First-principles data

formula; symmetry; system; functional; remark; result
RbNbF3; Pm-3m; -; DFT (PBE); doubtful: a missing or small moment may come from starting with too little spin, or none; "density of electronic states g(E) within roughly 0.4 eV on either side of the Fermi level 1.006 states/eV per atom; C11 118.3 GPa; C12 48.98 GPa; C44 -0.59 GPa"
LiNiP2O7; C2; ε_biax = +0.8% in the (100) plane; DFT (PBEsol); -; "density of electronic states g(E) within roughly 0.4 eV on either side of the Fermi level 0.256 states/eV per atom; spin polarization near E_F 48.55 %; largest on-site spin moment 0.833 Bohr magnetons; energy difference ΔE with respect to the unstrained lattice 0.917 meV atom⁻¹; mean in-plane stress (negative in compression) 1.717 GPa"
WVO4; Pc; at the lattice parameters of TiVO4; r2SCAN meta-GGA; doubtful: the average over energy may be far from the value at the Fermi level itself, and can even change the other way; density of electronic states g(E) within roughly 0.4 eV on either side of the Fermi level 0.399 states/eV per atom
HfZrV2O8; C222; -; DFT (PBE); doubtful; "density of electronic states g(E) within roughly 0.4 eV on either side of the Fermi level 0.444 states/eV per atom; spin polarization near E_F 95.37 %"
TaIrO4; Pmmm; -; SCAN; doubtful: the average over energy may be far from the value at the Fermi level itself, and can even change the other way; density of electronic states g(E) within roughly 0.4 eV on either side of the Fermi level 0.344 states/eV per atom
V3CrO8; Cmmm; biaxially strained by +1.5% in the (001) plane, cell otherwise fixed; revPBE; -; "density of electronic states g(E) within roughly 0.4 eV on either side of the Fermi level 0.414 states/eV per atom; spin polarization near E_F 86.20 %; largest on-site spin moment 2.465 Bohr magnetons"
RuFeO3; R3m; -; vdW-DF-C09; -; "density of electronic states g(E) within roughly 0.4 eV on either side of the Fermi level 0.800 states/eV per atom; largest on-site spin moment 3.190 Bohr magnetons"
SnGeGaSb3Te8; Pm; -1.2% [010] uniaxial strain; PBE+D3(BJ); -; "density of electronic states g(E) within roughly 0.4 eV on either side of the Fermi level 0.394 states/eV per atom; uniaxial stress (tension positive) -0.556 GPa"
Pb3C2Ge; P3m1; -; DFT (PBEsol); -; density of electronic states g(E) within roughly 0.4 eV on either side of the Fermi level 0.253 states/eV per atom
VCoSi; Pnma; -; DFT-LDA; -; density of electronic states g(E) within roughly 0.4 eV on either side of the Fermi level 0.807 states/eV per atom
Fe3Ir4Ni2Si3; P-3m1; -; DFT-LDA; doubtful: the average over energy may be far from the value at the Fermi level itself, and can even change the other way; density of electronic states g(E) within roughly 0.4 eV on either side of the Fermi level 0.888 states/eV per atom
La3TiSc2O9; Cmmm; on the lattice of La3TiAl2O9; WC; -; density of electronic states g(E) within roughly 0.4 eV on either side of the Fermi level 0.314 states/eV per atom